We ran PBE on Ag2TaNbO6 (space group R-3) and found that its average electron effective mass is 0.45 m₀. When HfSnS4 (space group P3m1, no. 156) (lattice parameters set to SnPtS4 values) is calculated with rVV10, the average electron effective mass is 0.55 m₀. When ScBAlN3 (space group P3m1) is calculated with PBEsol (remark: doubtful: the gap is so narrow that the bands may be inverted), the average electron effective mass is 0.40 m₀. When kesterite SnCu2MgS4 (+0.75% uniaxial deformation along [001]) is calculated with PBEsol, the average electron effective mass is 0.09 m₀. We ran PBE+D4 on rutile-type magnesium dihydride and found that its average electron effective mass is 0.49 m₀. We ran r2SCAN on PbCsBr2Cl (space group P4/mmm, no. 123) and found that its average electron effective mass is 0.23 m₀. When ScB2N3 (space group Fmm2) is calculated with rev-vdW-DF2, the average electron effective mass is 0.52 m₀. We ran LDA on SnHfSrBaO6 (space group Pmmm, no. 47) and found that its average electron effective mass is 0.35 m₀.